Simulation summary

Li4Ag2BiSb (space group P-4m2), 1 + 1 superlattice
functional: PET-OMat-S (machine-learned potential)
volume: 19.2 Å³/atom